GaAl3P3Sb in Cm, at 2 GPa / HSE06 / computed bandgap energy: 1.08 eV
B2 CoTi in Pm-3m / r²SCAN / computed bandgap energy: 0.00 eV [experimental value: band gap = 0 eV (a metal, no gap)]
ZrTiAgIn in P4mm / mBEEF / computed bandgap energy: 0.00 eV
BiAlO2S in P4mm / HSE06 / computed bandgap energy: 3.06 eV
LaZnAl in Imm2, +2% biaxial strain in the (001) plane, other dimensions held / PBEsol / computed bandgap energy: 0.00 eV
Cs2TiCl4Br2 in C2/m / DD-RSH-CAM+SOC / computed bandgap energy: 4.80 eV
In3GaS3Se3 in R3, -1% biaxial strain in the (0001) plane / HSE12 / computed bandgap energy: 0.72 eV
SrPb5Te6 in C2/m, (010) plane strained biaxially by +1.5% / HSE06 / computed bandgap energy: 1.58 eV
NiC2N2SeS in Cm / r²SCAN / computed bandgap energy: 1.08 eV
hafnium orthosilicate in I4_1/amd, (001) plane strained biaxially by +3% / HSE06 / computed bandgap energy: 6.88 eV [experimental value: unstrained HfSiO4 (amorphous): band gap = 6.0 eV]
Pd2CuAl in P4/mmm / TM / computed bandgap energy: 0.00 eV
zinc telluride in P3m1 / mBEEF / computed bandgap energy: 1.84 eV [experimental value: ZnTe (cubic, F-43m): band gap = 2.26 eV (300 K)]
CaSe2 in C2/c / SOGGA11-X / computed bandgap energy: 3.17 eV
ordered LiCl0.75Br0.25 in Pm-3m / HSE06 / computed bandgap energy: 7.32 eV
cadmium diarsenide in I4_122, at 4.5 GPa / HSE06@PBE / computed bandgap energy: 0.80 eV [experimental value: CdAs2 (I4122) at ambient pressure: band gap = 1.0 eV (approximate value, crystalline)]
Zr2Mo2C3Si in Imm2 / BEEF-vdW / computed bandgap energy: 0.00 eV
Sc2SbS in C2/m / HSE06 / computed bandgap energy: 0.00 eV
Sn7C in Pmm2, +1.5% strain along the [001] axis, no transverse cell relaxation / MS2 / computed bandgap energy: 0.00 eV
CaAgSeCl in R-3m, (0001) plane strained biaxially by +1.5% / mBJ / computed bandgap energy: 2.83 eV
CdZn4Se2Te3 in R3m, uniaxial strain ε = -2% along [1-100] / LDA / computed bandgap energy: 0.00 eV
magnesium metastannate in C2/m / SCAN+rVV10 / computed bandgap energy: 2.71 eV [experimental value: MgSnO3 (phase not stated): optical gap = 3.38 eV (film, direct allowed, spray-deposited from 1:1 Mg:Sn solution, annealed at 500 C, Tauc plot)]
K2SnGeBr6 in R3 / Hartree-Fock / computed bandgap energy: 6.42 eV
MgB2Se4 in I4/m / B3LYP+SOC / computed bandgap energy: 2.65 eV
gamma′-trinickel aluminide in Pm-3m, uniaxial strain ε = +2% along [001] / optB86b-vdW / computed bandgap energy: 0.00 eV [experimental value: unstrained Ni3Al (Cu3Au type, Pm-3m): band gap = 0 eV (a metal, no gap)]